Crystal, Case, Method, Remark, Magnitude of the lateral cation–anion polar displacement at the film's mid-thickness [Å], out-of-plane polar displacement of cations relative to anions at the film centre (magnitude) [Å]
isolated slab with 3 metal-atom layers built from bulk P21/c Hf0.5Zr0.5O2 in the (001) orientation, "Hf and Zr in alternate planes, bare", r²SCAN+rVV10, not checked against measurements; it may have no barrier to the lower form; only metastable, 0.035, 0.001